Computed values

Compound, Symmetry, Case, Functional, Remark, Result
CaZnO2, Pna21, "chlorine atom occupying an oxygen lattice site, site 4a at 0.1 0.14 0.45, in the growth that favours it most", r²SCAN with HSE06 band edges, -, formation energy in the +1 charge state with the Fermi level at the valence band maximum -1.77 eV; formation energy in the 0 charge state with the Fermi level at the valence band maximum 2.00 eV
Si2BP, I-42d, "(112)-oriented surface, top layer Si, then Si and BP and, on the other side, top layer BP, then Si", DFT-r2SCAN, -, average surface energy 1.66 J/m^2; onset of empty surface states below the bulk CB edge 0.29 eV; average isotropic surface stress (positive = tensile) 0.6 N/m
Pt2AuAl, P4/mmm, "(001)-oriented surface, top layer Au, then Pt and, on the other side, top layer Pt, then Al", DFT-r2SCAN, -, average surface energy 1.24 J/m^2; average isotropic surface stress (positive = tensile) 3.0 N/m
Mo2NCl7, P-1, "(10-1) surface, ending in half a plane of N over 2 Cl, 2 Cl, MoCl2, Mo, 2 Cl, Mo, MoCl2, 2 Cl, 2 Cl, 2 N, 2 Cl, 2 Cl, MoCl2 and Mo", r²SCAN+U+rVV10, -, E_surf 0.29 J/m^2
YCoC, P42/mmc, "(001) surface, ending in CoC over Y", DFT-r2SCAN, -, WF 5.24 eV
2H-SiC, P63mc, carbon vacancy, r²SCAN with HSE06 band edges, -, (−1/−2) double acceptor level above the valence band 2.72 eV; (−1/−2) double acceptor level below the conduction band 0.44 eV
HfZrO4, Pc, "Ta on Hf's site next to Y on Hf's site, an ordered alloy", DFT-HSE06, -, metastable (−1/−2) double acceptor level above the valence band 5.24 eV; metastable (−1/−2) double acceptor level below the conduction band 0.34 eV; metastable (−2/−3) triple acceptor level above the valence band 5.30 eV; metastable (−2/−3) triple acceptor level below the conduction band 0.29 eV
alpha-Al2O3, R-3c, aluminum interstitial, r²SCAN with HSE06 band edges, further charges may be stable, emission bandwidth at 300 K for hole capture by a center of charge +1 1.00 eV
Ba3Ca2Si2N6, C2/c, chromium atom occupying a calcium lattice site, r²SCAN with HSE06 band edges, further charges may be stable, "no-phonon line energy for electron trapping by the defect in charge state +2 1.49 eV; relaxation energy E_rel (electron capture, initial charge +2) 0.81 eV; mean phonon energy ħω for electron capture at q = +2 61 meV; lower limit of the Huang-Rhys parameter for electron capture at q = +2 13.3; classical electron capture barrier ΔE_b (initial charge +2) 0.14 eV; emission peak energy for radiative electron capture in charge state +2 0.68 eV"
HfO2, Pca21, Sr on Hf's site next to Zr on Hf's site, DFT-HSE06, the host may rearrange around Sr_Hf–Zr_Hf(+1); the host may rearrange around Sr_Hf(+1), pair binding energy for Sr_Hf^+1 + Zr_Hf^0 -> (Sr_Hf-Zr_Hf)^+1 (positive = bound) 0.01 eV
ordered Bi2Se1.5S1.5, Pmc21, "fluorine atom occupying a selenium lattice site, site 2a at 0 0.05 0.71", r²SCAN+rVV10 with HSE06 band edges, further charges may be stable, (+1/−1) transition level above the valence band 1.61 eV; (+1/−1) transition level below the conduction band 0.07 eV
AgCuHgSiS4, I-4, "silicon vacancy, in the growth that favours it most", r²SCAN with HSE06 band edges, -, formation energy in the +3 charge state with the Fermi level at the valence band maximum 1.70 eV; formation energy in the +2 charge state with the Fermi level at the valence band maximum 1.76 eV; formation energy in the +1 charge state with the Fermi level at the valence band maximum 2.52 eV; formation energy in the 0 charge state with the Fermi level at the valence band maximum 2.79 eV; formation energy in the -2 charge state with the Fermi level at the valence band maximum 4.62 eV
B-Ta2O5, C2/c, nitrogen interstitial defect, r²SCAN with HSE06 band edges, -, ZPL (h⁺ capture at q = +2) 2.45 eV; lattice relaxation energy for hole capture by the +2 charge state 2.02 eV; mean phonon energy of the q → q + 1 hole-capture transition with q = +2 48 meV; classical NMP hole-capture barrier (initial charge state +2) 0.02 eV
Ba2ZnO3, C2/c, "(001)-oriented surface, top layer O, then Ba", DFT-r2SCAN, -, E_surf 0.83 J/m^2
LaGaTiO5, C2/c, "(110) surface, ending in O over LaGaO, from the bulk band edges", DFT-HSE06, -, IP 6.57 eV
Sr2BiScO6, P21/c, "N on O's site, site 4e at 0.33 0.21 0.04", r²SCAN with HSE06 band edges, -, emission bandwidth at 300 K for hole capture by a center of charge -1 0.57 eV
Na5Al3F14, P4/mnc, "(001)-oriented surface, top layer a half-occupied layer of Na, then F, from the bulk band edges", DFT-HSE06, -, IP 7.63 eV
cinnabar-type HgSe, -, indium atom occupying a mercury lattice site, DD-RSH-CAM, further charges may be stable, (+1/0) donor level above the valence band 1.47 eV; (+1/0) donor level below the conduction band 0.01 eV
FeSi2, Cmce, "indium atom occupying a silicon lattice site, site 16g at 0.13 0.23 0.45, in the growth that favours it most", r²SCAN with HSE06 band edges, -, formation energy in the +2 charge state with the Fermi level at the valence band maximum 3.23 eV; formation energy in the +1 charge state with the Fermi level at the valence band maximum 2.78 eV; formation energy in the 0 charge state with the Fermi level at the valence band maximum 2.61 eV; formation energy in the -1 charge state with the Fermi level at the valence band maximum 2.97 eV
EuPdTl2, Cmcm, "(100)-oriented surface, top layer EuPdTl2, then EuPdTl2", DFT-r2SCAN, -, WF 3.49 eV
Ba4CaMg, P4/mmm, "(101) surface, ending in Ba over Ba and, on the other side, ending in Ba over CaMg", DFT-r2SCAN, -, average surface energy 0.40 J/m^2; average isotropic surface stress (positive = tensile) 0.2 N/m
Cd3(AsO4)2, P21/c, "molybdenum atom occupying an arsenic lattice site, site 4e at 0.39 0.09 0.19", r²SCAN with HSE06 band edges, -, (+1/0) donor level below the conduction band 0.04 eV
CsSmSiS4, P212121, cesium vacancy, r²SCAN+rVV10 with HSE06 band edges, further charges may be stable, "no-phonon line energy for electron trapping by the defect in charge state 0 3.13 eV; relaxation energy E_rel (electron capture, initial charge 0) 1.20 eV; mean phonon energy ħω for electron capture at q = 0 27 meV; lower limit of the Huang-Rhys parameter for electron capture at q = 0 44.0; classical electron capture barrier ΔE_b (initial charge 0) 0.78 eV; emission peak energy for radiative electron capture in charge state 0 1.94 eV"
BaGe2P2, P42mc, "(101)-oriented surface, top layer 2 Ge, then Ge and BaP2, from the bulk band edges", DFT-r2SCAN, -, IP 4.43 eV